Task: estimate the LDA result for the perovskite phase of SrTiO3 (pseudomorphic (001) layer, equibiaxial strain 0%, crystal symmetry P1, pseudocubic axis convention a ≤ b) (remark: the same calculation in r2SCAN+rVV10 missed its lab check; functionals disagree on how polar it is; the cell is polar, so this may be a frozen ferroelectric's response; its symmetry isn't settled; r2SCAN+rVV10 missed a lab check of how strain shifts anatase's soft mode; omits the quantum motion that keeps real SrTiO3 non-polar).
Answer: soft-mode share of the ionic permittivity along a 0.59, soft-mode share of the ionic permittivity along b 0.72 and soft-mode share of the ionic permittivity along c 0.33

Q: What does PBEsol give for the perovskite phase of CdZrO3 (equilibrium R3c lattice, pseudocubic axes a, b, c from shortest to longest) (remark: the same calculation in r2SCAN+rVV10 missed its lab check)?
A: The soft-mode share of the ionic permittivity along a is 0.15 and the soft-mode share of the ionic permittivity along b is 0.15.